| Compound | Space group | System | Theory | Remark | Result |
|---|---|---|---|---|---|
| CoAl3(100) surface | P42/mnm | 12.4 Å film | DFT-r2SCAN | - | work function 4.30 eV |
| Mn4CoAl5(110) surface | P4/mmm | 7.8 Å film | DFT-r2SCAN | doubtful | spin polarisation near the Fermi level -36.89 % |
| Ni2Sn3 | - | (0001) film, about 12 Å thick, with Al for the outermost Sn | DFT-HSE06 | - | calculated band gap 0.00 eV |
| InGeS3 | - | atomically thin sheet | DFT-PBEsol | - | ionization potential 6.33 eV |
| IrPdGe(100) surface | P4/nmm | 9.6 Å film | DFT-r2SCAN | - | surface energy 1.52 J/m² |
| Cs3BP2 | C2/c | (110) surface, 19.8 Å film | PET-OMat-S (machine-learned potential) | - | surface energy 0.14 J/m² |
| Pb2FeTaO6 | I4/m | (100) surface, 11.2 Å film | DFT-PBEsol | not the ground state | largest spin moment on one atom 3.757 μB |
| CoPtAl2 | P21 | - | DFT-PBEsol | - | bulk modulus 180 GPa |
| K2NiF4-type strontium orthotitanate(100) surface | - | 7.7 Å film | HISS | - | calculated smallest direct gap 4.743 eV |
| Ba4SnF10(100) surface | I4/m | 9.6 Å film | DFT-HSE06 | - | ionization potential 4.55 eV |
| Pb2Sn4S3Se3(10-10) surface | P-3m1 | 7.2 Å film | DFT (LDA) | - | electron affinity 4.59 eV |
| magnesium orthosilicate | P-3m1 | Ni_Si defect, 1 in 6 | DFT-PBEsol | - | substitution energy 8.66 eV |
| AuGaSe2 | P42/m | P_Se defect, 1 in 16 | DFT-r2SCAN | doubtful | calculated widest gap near the Fermi level 1.372 eV |
| LiRaAgAs2(100) surface | I-4m2 | 9.2 Å film | DFT-PBEsol | - | work function 3.02 eV |
| Sr2FeO3(001) surface | Immm | 12.4 Å film | HISS | doubtful: it includes the strain energy of another functional's geometry | surface energy 0.73 J/m² |
| Zr2CoNiSi2 | Pmc21 | - | DFT-r2SCAN | - | volume 14.7 Å³ per atom |
| CrMn2Pt | P4/mmm | - | DFT-PBEsol | doubtful | density of states within about 0.4 eV of the Fermi level 0.935 states/eV per atom; spin polarisation near the Fermi level -28.90 %; largest spin moment on one atom 2.078 μB |
| InNiGe | F-43m | (110) surface, 10.4 Å film | DFT (LDA) | - | work function 4.67 eV |
| palladium(II) sulfate | C2/c | Te_S defect, 1 in 8 | DFT-PBEsol | - | calculated widest gap near the Fermi level 1.180 eV; calculated gap between filled and empty levels 1.180 eV |
| Ru6Pt(0001) surface | R-3m | 15.4 Å film | DFT-HSE06 | - | work function 5.09 eV |
| 1T-titanium(IV) sulfide | - | Na_Ti defect, 1 in 9 | r2SCAN+D3(BJ) | - | substitution energy 5.50 eV |
| MgSc2Zn | P4/mmm | neutral Mg vacancy, 32-atom cell | DFT-HSE06 | - | density of states within about 0.4 eV of the Fermi level 0.675 states/eV per atom |
| Ta2W(001) surface | I4/mmm | 19.5 Å film | DFT-PBEsol | - | density of states within about 0.2 eV of the Fermi level 0.880 states/eV per atom |
| Ni2VPO7 | Cm | - | DFT (LDA) | - | largest spin moment on one atom 1.540 μB |
| TlNi3O6(100) surface | C2/m | 9.4 Å film | DFT-r2SCAN | - | ionization potential 6.59 eV |
| Ni2Pd4Ge3 | Amm2 | - | MACE-MPA-0 (machine-learned potential) | - | shear modulus (Hill average) 27.58 GPa; Young's modulus (Hill average) 77.69 GPa; highest zone-centre vibration of the computed cell 252.6 cm⁻¹; energy of mixing from Pd2Ge and Ni2Ge in the P-62m structure 70.54 meV/atom; Poisson's ratio (Hill average) 0.409; longitudinal speed of sound in a polycrystal 4.287 km/s |
| CaF2 | Pnma | Er substituting for Ca, 1 in 8 | DFT-PBEsol | - | lattice constant a 5.924 Å; lattice constant b 3.582 Å; lattice constant c 6.978 Å; mean distance from the doped site to its 7 nearest neighbours 2.377 Å; change in volume per atom 1.230 % |
| Ni24CrGe11 | P-62m | - | MS-PBEl | - | density of states within about 0.4 eV of the Fermi level 0.609 states/eV per atom; spin polarisation near the Fermi level 5.31 %; largest spin moment on one atom 2.984 μB |
| Sc3N2 | R-3m | - | DFT-PBEsol | - | density of states within about 0.4 eV of the Fermi level 0.576 states/eV per atom |
| MgZn5S3Te3 | P3m1 | neutral Zn-on-Te antisite (site 3 of 3), 36-atom cell | DFT-r2SCAN | - | mean outward shift of the defect site's first shell of neighbours -0.104 Å; largest shift of a host atom 0.154 Å |
| CdHg2S2Se | C2 | - | r2SCAN+D3(BJ) | - | lattice constant a 7.011 Å; lattice constant b 4.286 Å; lattice constant c 9.722 Å |
| HfZrSSe3 | P3m1 | v_S^{0} defect (next to 3 Zr), 48-atom cell, from the pure elements | SevenNet-0+D3(BJ) (machine-learned potential) | - | formation energy 3.21 eV |